DFT results

Q: What does r²SCAN give for Rb2SCl4 (I4/mmm)?
A: The electron effective mass m* is 0.94 m_e.

Q: What does LAK give for tetragonal Cs2ScI5 (P4/mmm) (+1.5% uniaxial strain along [001])?
A: The strain energy per atom is 1.011 meV/atom and the uniaxial stress σ (positive in tension) is 0.445 GPa.

Task: estimate the r²SCAN result for orthorhombic Ca4RhIn3 (Pmm2).
Answer: calculated density 4.442 g/cm3, ⟨dNN⟩ 2.977 angstrom, a-axis length 4.179 angstrom, b 4.689 angstrom, c 11.59 angstrom and mean bond length between the In site and its 2 nearest neighbours 2.871 angstrom

Q: What does HSE06 give for tetragonal Cs2TiClBr5 (I4mm)?
A: The computed Eg (direct) is 2.755 eV.

Q: What does PET-OMat-S (machine-learned potential) give for Ti2W3Sn (Cmmm) (remark: without LO-TO splitting)?
A: The highest Γ-point phonon frequency is 265 cm⁻¹.

Q: What does PET-OMat-S (machine-learned potential) give for trigonal Mg3Hg5S7Se (P3m1)?
A: The isotropic shear modulus μ (Hill approximation) is 17.00 GPa, the aggregate Young's modulus Y (VRH) is 45.79 GPa, the single-crystal elastic constant C11 is 73.90 GPa, the single-crystal elastic constant C12 is 42.15 GPa, the single-crystal elastic constant C13 is 34.17 GPa and the single-crystal elastic constant C33 is 80.73 GPa.

Task: estimate the r²SCAN result for monoclinic Si5Te6 (C2/m).
Answer: calculated density 5.402 g/cm3, ⟨dNN⟩ 2.767 angstrom, a-axis length 6.971 angstrom, b 12.15 angstrom, c 6.983 angstrom and lattice parameter β (conventional cell) 109.6 deg

Task: estimate the rVV10 result for SrCaSCl2 (P2/m).
Answer: hole effective mass (harmonic mean over directions) 1.074 m_e

Task: estimate the RS-DDH result for triclinic CsPH (P1).
Answer: computed Eg (direct) 3.872 eV

Task: estimate the GGA-PBEsol result for orthorhombic Fe3CoPt2Ni2 (Pmmm) (-1.5% uniaxial strain along [100]).
Answer: magnetic moment per atom 1.48 μB/atom

Q: What does rev-vdW-DF2 give for trigonal GeSn3S6Te2 (P3m1) (+3.38% shear strain between [11-20] and [1-100])?
A: The strain energy per atom is 1.582 meV/atom and the shear stress is 0.649 GPa.

Q: What does SCAN give for Li2SrGeSe4 (I-42m) (at 0.5 GPa)?
A: The computed Eg (direct) is 1.623 eV.

Q: What does MACE-MPA-0 (machine-learned potential) give for rhombohedral VFe5Al2 (R-3m) (remark: without LO-TO splitting)?
A: The highest Γ-point phonon frequency is 357 cm⁻¹.

Q: What does HSE06 give for AuInGeSe2S2 (C2)?
A: The electron effective mass m* is 0.17 m_e.

Q: What does HSE06 give for rhombohedral CaSnC2O6 (R-3) (+3% biaxial strain in the (0001) plane)?
A: The a-axis length is 5.263 angstrom, the c is 16.94 angstrom, the calculated density is 3.418 g/cm3, the ⟨dNN⟩ is 1.526 angstrom, the minimum distance from O to its nearest neighbors is 1.288 angstrom and the distance from O to its farthest first-shell neighbor is 1.288 angstrom.

Task: estimate the r²SCAN result for monoclinic Nb4Co3Ni3Cu2 (Pm).
Answer: a-axis length 4.779 angstrom, b 7.674 angstrom, c 4.803 angstrom, calculated density 9.238 g/cm3, ⟨dNN⟩ 2.477 angstrom and lattice parameter β (conventional cell) 119.7 deg

Task: estimate the PBEsol+DMFT result for cubic Fe8Co4GaGe3 (P-43m).
Answer: largest lasting magnetic moment of any d shell in the paramagnetic regime 2.492 μ_B and largest instantaneous d-shell magnetic moment 2.714 μ_B

Task: estimate the GGA-PBEsol result for trigonal SrBi2O6 (P-31m) (at 7.5 GPa).
Answer: hole effective mass (harmonic mean over directions) 3.104 m_e

Q: What does PET-OMAD-S (machine-learned potential) give for rhombohedral Ca4Pd2Au (R-3m)?
A: The V/N is 24.5 Å3/atom.

Q: What does HSE06+D3(BJ) give for TiPtTe4 (P-3m1)?
A: The computed band gap is 0.00 eV.

Q: What does GGA-PBE give for tetragonal LuFe10P2 (P4/nmm)?
A: The a-axis length is 8.215 angstrom and the c is 4.657 angstrom.

Task: estimate the LDA result for monoclinic C5H8F4N2O (C2/c) (+1.5% biaxial strain in the (001) plane, other dimensions held).
Answer: computed band gap 3.96 eV

Q: What does PBEsol+DMFT give for Ti2I5Br (Amm2) (+1% biaxial strain in the (001) plane)?
A: The largest lasting magnetic moment of any d shell in the paramagnetic regime is 0.710 μ_B, the largest instantaneous d-shell magnetic moment is 1.550 μ_B and the quasiparticle mass renormalization is 1.834.

Q: What does PBEsol+DMFT give for rhombohedral ScCoF6 (R-3)?
A: The largest lasting magnetic moment of any d shell in the paramagnetic regime is 3.815 μ_B and the largest instantaneous d-shell magnetic moment is 3.837 μ_B.